DFT results

isolated slab with 6 metal-atom layers built from bulk non-polar Pbcn HfO₂ in the (100) orientation, H₂O adsorbed on both surfaces at 1 per 30 Å² each, indexed to lattice parameters 4.9, 5.7 and 5.2 Å
functional: one-shot HSE06 on r2SCAN+rVV10 orbitals and geometries
remark: not checked against measurements; sensitive to the arrangement of H
change in ionization potential relative to the bare film (from the bulk VBM, averaged over both surfaces): -0.61 eV